Simulation summary

AsP6Sb (No. 146); DFT-LDA (remark: doubtful: it includes the strain energy of another functional's geometry); ΔE_mix vs. R3 AsP3 and R3 SbP3 10.95 meV atom⁻¹